Al4AsP3 in P-4m2, #115, biaxially strained by +1.5% in the (001) plane
functional: mBJ
hole mass (harmonic mean over directions): 0.421 m_e

h-BN in P63/mmc, #194, biaxially strained by -1.5% in the (0001) plane
functional: GW (G0W0 from PBE)
computed band gap: 5.24 eV
measured: unstrained BN (hexagonal, P63/mmc): band gap = 6.0 eV